{"compound": "PbCrO4", "space_group": "Pnma", "system": "(211) surface, no spin", "method": "r²SCAN+rVV10", "specific surface energy [J m⁻²]": 0.44}
{"compound": "Mg7Ga4", "space_group": "P-6m2", "system": "(10-10) surface", "method": "r2SCAN", "specific surface energy [J m⁻²]": 0.80}
{"compound": "PdGeO4", "space_group": "I41md", "system": "(110) surface", "method": "r2SCAN", "specific surface energy [J m⁻²]": 1.46}
{"compound": "(0 0 1)-oriented monoclinic Co3La2O7 surface", "space_group": "P21", "method": "r2SCAN", "specific surface energy [J m⁻²]": 1.02}
{"compound": "(1 1 -1)-oriented monoclinic VTiNd2O6 surface", "space_group": "P21/c", "method": "r2SCAN", "specific surface energy [J m⁻²]": 1.64}
{"compound": "(2 1 1)-oriented cubic AuFr surface", "space_group": "Pm-3m", "method": "r2SCAN", "remark": "perhaps lowered by a distortion", "specific surface energy [J m⁻²]": 0.19}
{"compound": "(1 0 2)-oriented chalcopyrite CuBS2 surface", "method": "r2SCAN", "specific surface energy [J m⁻²]": 0.46}
{"compound": "(11-23)-oriented hexagonal Hg3BiSeS3Br surface", "space_group": "P63mc", "method": "r²SCAN+rVV10", "specific surface energy [J m⁻²]": 0.45}
{"compound": "LiLa3HfTiO9", "space_group": "P-1", "system": "(20-1) surface", "method": "r2SCAN", "specific surface energy [J m⁻²]": 1.23}
{"compound": "VTe4", "space_group": "P4/mcc", "system": "(100) surface", "method": "r²SCAN+rVV10", "specific surface energy [J m⁻²]": 0.27}
{"compound": "(0 1 1)-oriented monoclinic GeO2 surface", "method": "r2SCAN", "specific surface energy [J m⁻²]": 1.30}
{"compound": "(1 0 2)-oriented chalcopyrite SnMgSb2 surface", "method": "r²SCAN+rVV10", "specific surface energy [J m⁻²]": 0.62}
{"compound": "(1 1 0)-oriented orthorhombic B2O3 surface", "space_group": "Imm2", "method": "r2SCAN", "specific surface energy [J m⁻²]": 0.56, "observed": "B2O3 (phase not stated): mean surface energy 0.096 J/m² (solid)"}
{"compound": "(1 0 0)-oriented orthorhombic Al6CuPd3Fe2 surface", "space_group": "Immm", "method": "r2SCAN", "specific surface energy [J m⁻²]": 1.54}
{"compound": "(10-11)-oriented trigonal GaBiO3 surface", "space_group": "P31", "method": "r2SCAN", "specific surface energy [J m⁻²]": 1.14}
{"compound": "(01-12)-oriented trigonal VTi2 surface", "space_group": "P-3m1", "method": "r²SCAN+D4", "specific surface energy [J m⁻²]": 2.20}
{"compound": "(2 0 -3)-oriented monoclinic Ru2OBr2Cl4 surface", "space_group": "Cm", "method": "r²SCAN+rVV10", "specific surface energy [J m⁻²]": 0.16}
{"compound": "(3 3 1)-oriented cubic Rh8Ni8Sc6Si7 surface", "space_group": "Fm-3m", "system": "no spin", "method": "r2SCAN", "specific surface energy [J m⁻²]": 2.08}
{"compound": "(0 1 0)-oriented orthorhombic Mn4CsSbS3 surface", "space_group": "Cmcm", "system": "another cut", "method": "r2SCAN", "remark": "may be polar", "specific surface energy [J m⁻²]": 0.37}
{"compound": "(1 1 0)-oriented monoclinic MoCs8As14S4 surface", "space_group": "C2", "method": "r²SCAN+rVV10", "specific surface energy [J m⁻²]": 0.18}
{"compound": "ZnCoSe2", "space_group": "P-4m2", "system": "(110) surface", "method": "r²SCAN+rVV10", "specific surface energy [J m⁻²]": 0.77}
{"compound": "(10-17)-oriented rhombohedral Pb2AsI surface", "space_group": "R-3m", "method": "r²SCAN+rVV10", "specific surface energy [J m⁻²]": 0.38}
{"compound": "(1 1 2)-oriented tetragonal TiBeCuPN4 surface", "space_group": "I-4", "method": "r2SCAN", "specific surface energy [J m⁻²]": 2.00}
{"compound": "(3 2 1)-oriented willemite-II Si3N4 surface", "method": "r2SCAN", "remark": "may be polar", "specific surface energy [J m⁻²]": 3.13, "observed": "Si3N4 (phase not stated): mean surface energy 1.8 J/m² (clean powder)"}